At the optB88-vdW//r²SCAN+rVV10 level, the reaction Mo(CO)6 → Mo(CO)5* + CO on hydroxylated (0001) face of hexagonal wurtzite ZnO with OH in bridging positions at 5.6 groups per nm² (supercell area of 1.08 nm²) (remark: r2SCAN+rVV10 missed its lab check on barriers; the polar slab has an unscreened field) shows a transition-state energy relative to the adsorbed state of 0.87 eV and an ETS − E(separated reactants) of 0.31 eV. At the transition-state theory on r²SCAN+rVV10 level, the reaction C4H11O3Si* + H2O → Si(nBu)(OH)3 + OH* at a full inhibitor layer of butyltrihydroxysilane (bound by Si(nBu)(OH)3 + NH2* → SiC4H11O3* + NH3; 3.4 per nm²) on amorphous Si3N4 surface with 4.3 NH2 nm⁻² and 4.3 NH nm⁻² (lateral cell area 1.16 nm², under 10 Pa of gas) (remark: this method missed its lab check on layers' densities and losses; its edge-sharing tetrahedra may be unusually reactive; one patch of a glass that a learned potential made; the slab has a lower form) shows a common logarithm of the net per-site reaction rate in s⁻¹ at 150 °C, competition from other reactions ignored of -15.0, a common logarithm of the net per-site reaction rate in s⁻¹ at 250 °C, competition from other reactions ignored of -12.2, a common logarithm of the net per-site reaction rate in s⁻¹ at 350 °C, competition from other reactions ignored of -10.3 and a common logarithm of the net per-site reaction rate in s⁻¹ at 450 °C, competition from other reactions ignored of -8.9.